DFT results

Within HSE06 on r²SCAN geometries, an O atom (bonded to 2 In and 1 Ga at 1.86 to 2.17 Å) in amorphous InGaZnO<sub>4</sub> quenched at 3 K/ps (quenched, defect-free, sample ID 8) (remark: such values missed their lab check; a learned potential made the glass) is found to have a ¹⁷O QCC (C_Q) of 5.68 MHz.